formula, symmetry, system, theory, remark, result
ZrPbO₃, "Pbam, No. 55", Mo-on-Zr substitution (Mo_Zr), HSE06, less sure for a partly filled d or f shell; the host's gap is unsure, transition level above valence band (+2/+1) 2.02 eV; transition level below conduction band (+2/+1) 1.90 eV
Al₇GaN₈, "Cm, No. 8", "Pd-on-Ga substitution (Pd_Ga), an ordered alloy", G₀W₀@r2SCAN + r2SCAN relaxation energies, less sure for a partly filled d or f shell; an unsure finite-size correction; the host's gap may be too narrow; not converged with the cell's size; not checked against measurements, transition level above valence band (-2/-3) 4.75 eV
diamond (C), -, "substitutional Fe dopant (Fe_C), in its lowest form at each charge", DD-r2SCAN, -, transition level above valence band (0/-1) 4.12 eV; pressure coefficient of the transition level's height above the valence band (0/-1) 5 meV/GPa; pressure coefficient of the transition level's depth below the conduction band (0/-1) 0 meV/GPa
cubic Y2O3, Ia-3, interstitial Ni, G₀W₀@r2SCAN + r2SCAN relaxation energies, a lower state may be missing; less sure for a partly filled d or f shell; the host's gap may be too narrow; not converged with the cell's size; not checked against measurements, transition level above valence band (+1/0) 3.88 eV